Simulation summary

The (0001) surface plane of Mg4Au2Sn (R-3m) (7.7 Å thick film) was studied in DFT (r2SCAN), where its average nearest-neighbor distance equals 2.826 Å, its film thickness t from the outermost nuclear positions equals 6.005 Å and its shortest interatomic distance d_min equals 2.791 Å.
The (100) surface plane of NbNiSi (P4/nmm) (5.3 Å thick film) was studied in DFT (r2SCAN), where its average nearest-neighbor distance equals 2.383 Å, its film thickness t from the outermost nuclear positions equals 3.820 Å and its shortest interatomic distance d_min equals 2.237 Å.
The (100) surface plane of Mg2C3 (C2/m) (9.3 Å thick film) was studied in hybrid DFT (HSE06), where its average nearest-neighbor distance equals 1.687 Å, its film thickness t from the outermost nuclear positions equals 9.086 Å and its shortest interatomic distance d_min equals 1.313 Å.
Within DFT-PBEsol, the (0001) surface plane of Fe2Co2Al (R-3m) (4.1 Å thick film) is found to have an average nearest-neighbor distance of 2.293 Å, a film thickness t from the outermost nuclear positions of 3.016 Å and a shortest interatomic distance d_min of 2.265 Å.
Within DFT-PBEsol, the (100) surface of Au8In (C2/m) (4.3 Å film) is found to have an average nearest-neighbor distance of 2.813 Å, a film thickness t from the outermost nuclear positions of 2.801 Å and a shortest interatomic distance d_min of 2.739 Å.
The (11-20) surface plane of KMg2Cd2As3 (R-3m) (8.8 Å thick film) was studied in hybrid DFT (HSE06), where its average nearest-neighbor distance equals 2.704 Å, its film thickness t from the outermost nuclear positions equals 7.440 Å and its shortest interatomic distance d_min equals 2.543 Å.
A thin film exposing the (001) face of ThN (approximately 13 Å thick, with Zr on the outermost Th sites) was studied in DFT-PBEsol, where its average nearest-neighbor distance equals 2.309 Å, its out-of-plane distance between the outermost atoms equals 9.819 Å and its first-neighbor distance from a substitutional site to the film's host atoms equals 2.112 Å.
The (001) surface plane of ScNiP (Pnma) (7.0 Å thick film) was studied in DFT (r2SCAN), where its average nearest-neighbor distance equals 2.380 Å, its film thickness t from the outermost nuclear positions equals 6.023 Å and its shortest interatomic distance d_min equals 2.226 Å.
Within hybrid DFT (HSE06), the (100) surface plane of AgZn2GaS4 (I-42m) (11.0 Å thick film) is found to have an average nearest-neighbor distance of 2.278 Å, a film thickness t from the outermost nuclear positions of 11.24 Å and a shortest interatomic distance d_min of 2.180 Å.
Within DFT (r2SCAN), the (100) surface plane of RbCuFCl2 (I4/mcm) (3.6 Å thick film) is found to have an average nearest-neighbor distance of 2.291 Å, a film thickness t from the outermost nuclear positions of 2.848 Å and a shortest interatomic distance d_min of 1.950 Å.
A sheet of GeSeTe (Pmm2) (3 layers) was studied in r2SCAN+D3(BJ), where its average nearest-neighbor distance equals 2.469 Å, its out-of-plane distance between the outermost atoms equals 14.98 Å and its mean layer spacing equals 5.881 Å.
Within DFT-PBEsol, the (010) surface plane of Pt5Ni (Cmmm) (5.8 Å thick film) is found to have an average nearest-neighbor distance of 2.653 Å, a film thickness t from the outermost nuclear positions of 3.646 Å and a shortest interatomic distance d_min of 2.652 Å.
The (100) surface plane of HfS (I4_1md) (11.8 Å thick film) was studied in DFT (r2SCAN), where its average nearest-neighbor distance equals 2.552 Å, its film thickness t from the outermost nuclear positions equals 10.46 Å and its shortest interatomic distance d_min equals 2.449 Å.
The (11-20) surface plane of TiPo (P6_3/mmc) (9.3 Å thick film) was studied in DFT (r2SCAN), where its average nearest-neighbor distance equals 2.774 Å, its film thickness t from the outermost nuclear positions equals 8.134 Å and its shortest interatomic distance d_min equals 2.664 Å.
The (001) surface plane of TlAt (Fm-3m) (7.0 Å thick film) was studied in hybrid DFT (HSE06), where its average nearest-neighbor distance equals 3.381 Å, its film thickness t from the outermost nuclear positions equals 3.399 Å and its shortest interatomic distance d_min equals 3.381 Å.
The (11-20) surface plane of TiCuAl (P-6m2) (10.5 Å thick film) was studied in DFT (r2SCAN), where its average nearest-neighbor distance equals 2.523 Å, its film thickness t from the outermost nuclear positions equals 8.664 Å and its shortest interatomic distance d_min equals 2.363 Å.
A (100) film of Fr2SnI4 (about 9 Å thick (on the ordered crystal's own axes), with Cl for the outermost I) was studied in DFT-PBEsol, where its average nearest-neighbor distance equals 3.207 Å, its out-of-plane distance between the outermost atoms equals 5.870 Å and its first-neighbor distance from a substitutional site to the film's host atoms equals 2.774 Å.
Within DFT-PBEsol, the (11-20) surface plane of Ga5N2PAs2 (R3m) (3.6 Å thick film) is found to have an average nearest-neighbor distance of 2.094 Å, a film thickness t from the outermost nuclear positions of 2.854 Å and a shortest interatomic distance d_min of 1.840 Å.
The (010) surface of IrCo5 (Cm) (6.4 Å film) was studied in DFT-PBEsol, where its average nearest-neighbor distance equals 2.395 Å, its film thickness t from the outermost nuclear positions equals 5.101 Å and its shortest interatomic distance d_min equals 2.340 Å.
Within hybrid DFT (HSE06), the (110) surface plane of Ca2Ge3O8 (C2/m) (15.4 Å thick film) is found to have an average nearest-neighbor distance of 1.887 Å, a film thickness t from the outermost nuclear positions of 15.12 Å and a shortest interatomic distance d_min of 1.693 Å.
The (100) surface of ZrRhPdAl (I-4m2) (8.3 Å film) was studied in DFT (r2SCAN), where its average nearest-neighbor distance equals 2.646 Å, its film thickness t from the outermost nuclear positions equals 6.563 Å and its shortest interatomic distance d_min equals 2.592 Å.
The (110) surface plane of V3CoNi2 (P4/mmm) (5.3 Å thick film) was studied in DFT (r2SCAN), where its average nearest-neighbor distance equals 2.429 Å, its film thickness t from the outermost nuclear positions equals 3.611 Å and its shortest interatomic distance d_min equals 2.398 Å.
The (001) surface of Ti6Co5Cu (Immm) (18.8 Å film) was studied in DFT-PBEsol, where its average nearest-neighbor distance equals 2.488 Å, its film thickness t from the outermost nuclear positions equals 16.90 Å and its shortest interatomic distance d_min equals 2.352 Å.
The (110) surface plane of CoFe (Pm-3m) (5.9 Å thick film) was studied in DFT-PBEsol, where its average nearest-neighbor distance equals 2.387 Å, its film thickness t from the outermost nuclear positions equals 3.990 Å and its shortest interatomic distance d_min equals 2.351 Å.